Calculated properties

CaCdZn<sub>2</sub>Se<sub>4</sub> [I-42m, #121] | r2SCAN+rVV10 | heat of formation: -1.04 eV per atom